Simulation summary

We ran r²SCAN + transition-state theory with r²SCAN vibrations on NbSi2 (niobium disilicide) (#180) (0.2 atomic percent excess niobium) (remark: this method missed its lab check on diffusion in compounds; a lower path may exist) and found that its Ea(Nb, ∥ c, 300 °C) for net transport, non-tracer is 1.66 eV, its log10 of the mass-transport (non-tracer) diffusion coefficient of Nb along the c axis in cm²/s at 100 °C is -27.1, its log10 of the mass-transport (non-tracer) diffusion coefficient of Nb along the c axis in cm²/s at 300 °C is -19.1, its log10 of the mass-transport (non-tracer) diffusion coefficient of Nb along the c axis in cm²/s at 400 °C is -17.0, its frequency factor D0 for net transport of niobium along c, as distinct from tracer diffusion is 3e-05 cm²/s and its Va of D_Nb parallel to the c-axis (net-transport diffusivity, not tracer) is 0.26 atomic volumes.